Mg$_{2}$CrSbO$_{6}$ (space group P2$_{1}$/m) | r2SCAN+U | net magnetization: 0.34 T
Sc$_{8}$Zr$_{2}$In (space group C2/m) | r2SCAN meta-GGA | net magnetization: 0.095 T | electron spin polarisation at ε$_{F}$: 3 %
Ba$_{2}$Ca$_{2}$Sb$_{2}$F (space group I4/mmm) | r2SCAN+rVV10 | net magnetization: 0.053 T | electron spin polarisation at ε$_{F}$: 91 %
Ba4Ta3VO12 (space group Im-3m) | r2SCAN+U | net magnetization: 0.085 T | electron spin polarisation at ε$_{F}$: -100 %
La$_{5}$Pt$_{2}$O$_{12}$ (space group C2/m) | r2SCAN meta-GGA | net magnetization: 0.040 T | electron spin polarisation at ε$_{F}$: -89 %
quadruple perovskite NaCu$_{3}$Ru$_{4}$O$_{12}$ | r2SCAN+U | net magnetization: 0.35 T | electron spin polarisation at ε$_{F}$: -100 %
UCuPN (space group P4/nmm) | r2SCAN meta-GGA | net magnetization: 0.21 T | electron spin polarisation at ε$_{F}$: 79 %
Nb2CoRu5B2 (space group P4/mbm) | r2SCAN meta-GGA | net magnetization: 0.33 T | electron spin polarisation at ε$_{F}$: 10 %
C$_{26}$H$_{16}$CuN$_{4}$O$_{4}$ (space group P$\bar{1}$) | r2SCAN+rVV10 | net magnetization: 0.022 T
Cu$_{2}$MnV$_{3}$(PO$_{4}$)$_{6}$ (space group P1) | r2SCAN+U | net magnetization: 0.16 T | electron spin polarisation at ε$_{F}$: 100 %
YSc2Mg3 (space group P4/mmm) | r2SCAN meta-GGA | net magnetization: 0.023 T | electron spin polarisation at ε$_{F}$: 3 %
Be$_{2}$MnI$_{8}$ (space group C2/m) | r2SCAN+U+rVV10 | net magnetization: 0.093 T | electron spin polarisation at ε$_{F}$: 90 %
EuOsO$_{4}$ (space group P$\bar{1}$) | r2SCAN meta-GGA | net magnetization: 0.92 T | electron spin polarisation at ε$_{F}$: 82 %
Ba$_{6}$Os$_{2}$ON$_{6}$ (space group R$\bar{3}$) | r2SCAN meta-GGA | net magnetization: 0.071 T | electron spin polarisation at ε$_{F}$: 100 %
Rb$_{3}$Ce(AsO$_{4}$)$_{2}$ (space group P$\bar{3}$m1) | r2SCAN+U | net magnetization: 0.046 T
Ba$_{2}$Pu$_{3}$O$_{8}$ (space group C2/m) | r2SCAN meta-GGA | net magnetization: 0.57 T
Eu$_{3}$Pt$_{2}$ (space group R$\bar{3}$) | r2SCAN meta-GGA | net magnetization: 1.85 T | electron spin polarisation at ε$_{F}$: 44 %
FeRhS4 (space group P21/c) | r2SCAN meta-GGA | net magnetization: 0.12 T | electron spin polarisation at ε$_{F}$: 72 %
Hf$_{2}$Mn (space group Cmcm) | r2SCAN meta-GGA | net magnetization: 0.65 T | electron spin polarisation at ε$_{F}$: -1 %
GdBiCr$_{2}$O$_{8}$ (space group Imm2) | r2SCAN+U | net magnetization: 0.35 T
Ca$_{8}$SnGe$_{2}$ (space group C2/m) | r2SCAN meta-GGA | net magnetization: 0.043 T | electron spin polarisation at ε$_{F}$: 35 %
U6Co (space group I4/mcm) | r2SCAN meta-GGA | net magnetization: 0.14 T | electron spin polarisation at ε$_{F}$: 10 %
Sr$_{2}$ScZrO$_{6}$ (space group P2$_{1}$/c) | r2SCAN meta-GGA | net magnetization: 0.084 T | electron spin polarisation at ε$_{F}$: -100 %
PuCuPF (space group P4/nmm) | r2SCAN meta-GGA | net magnetization: 0.94 T | electron spin polarisation at ε$_{F}$: 79 %
NbVO$_{4}$ (space group P2$_{1}$/c) | r2SCAN+U | net magnetization: 0.35 T
BaMnNpO$_{5}$ (space group C2/c) | r2SCAN+U | net magnetization: 0.52 T
Ag2CuMnF8 (space group I-4m2) | r2SCAN+U | net magnetization: 0.29 T | electron spin polarisation at ε$_{F}$: 98 %
SrLa$_{6}$In$_{5}$ (space group Immm) | r2SCAN meta-GGA | net magnetization: 0.028 T | electron spin polarisation at ε$_{F}$: 14 %
MnFe$_{3}$ (space group Imm2) | r2SCAN meta-GGA | net magnetization: 2.75 T | electron spin polarisation at ε$_{F}$: -53 %
Ca$_{2}$MnPt$_{7}$P$_{3}$ (space group I$\bar{4}$m2) | r2SCAN meta-GGA | net magnetization: 0.26 T | electron spin polarisation at ε$_{F}$: 22 %
HfCrCo$_{4}$ (space group F$\bar{4}$3m) | r2SCAN meta-GGA | net magnetization: 1.44 T | electron spin polarisation at ε$_{F}$: -53 %
RaFeF$_{6}$ (space group C2/m) | r2SCAN+U | net magnetization: 0.39 T